Calculated properties

Crystal; System; Method; Remark; Result
bond-breaking step HCHO* → CH2* + oxygen adatom on iridium (111) with a preadsorbed CH2CHCH2 density of 2.9 nm⁻²; slab cell with a surface area of 1.03 nm²; harmonic transition-state theory on r2SCAN+rVV10//rev-vdW-DF2; "the same calculation in rev-vdW-DF2 missed its lab check on clean surfaces' barriers; any barrier to entering the layer is left out"; log10 of the reaction probability per collision from the gas (300 °C, if the layer doesn't block it) -2.5
Al(CH3CH(CH2)CH3)Br2* on D0₂₃-ZrAl3(110) (Al-terminated); -; detailed balance with unit sticking on r2SCAN+rVV10//rev-vdW-DF2; the same calculation in rev-vdW-DF2 missed its lab check on binding energies; "log10 of the desorption rate constant in s⁻¹ (200 °C) -5.5; log10 of the desorption rate constant in s⁻¹ (300 °C) -1.4; log10 of the desorption rate constant in s⁻¹ (400 °C) 1.4"
Si(100)-(2×1) with the dangling bond of each dimer atom saturated by H; "band of the antisymmetric deformation of CH3 bonded to O (mixed with the antisymmetric deformation of CH3 bonded to C; umbrella of CH3 bonded to O; 2 modes per cell) at the reacting site after the step Si-H* + Hf(MeCp)2Me(OMe) → Si-Hf(MeCp)2(OMe)* + CH4, 1.2 nm² per periodic cell"; r2SCAN+rVV10; the product may have lower forms; "harmonic wavenumber (intensity-weighted mean) 1464 cm-1; harmonic wavenumber with D in place of H 1053 cm-1"
regular silicon–oxygen bond near the interface of SiO2 on the polar faces of Al0.25Ga0.75N; 1.4 Å into the amorphous SiO2 from interface 2, the N face, (000-1), of Al0.25Ga0.75N against SiO2, total charge 0, reaction: Si-O + H2 → Si-H + H-O; RPBE; "one path at one site in one model; the bonds that change differ from those named; the products have a lower arrangement; not checked against measurements"; reverse barrier 1.40 eV